Calculated properties

[RPBE//r2SCAN+rVV10] Si(111), with one Cl on each top Si atom, etch step (*Si)SiCl3 + HCl(g) → *SiH + SiCl4(g) (HCl breaking the last Si-Si back bond; once the site has reacted with 2 HCl), 1.15 nm² cell (remark: not checked against measurements; includes the strain of a crowded layer): adsorption energy before reaction (negative if bound) = 0.06 eV, reaction energy (from the separated reactants to the separated products) = -4.22 eV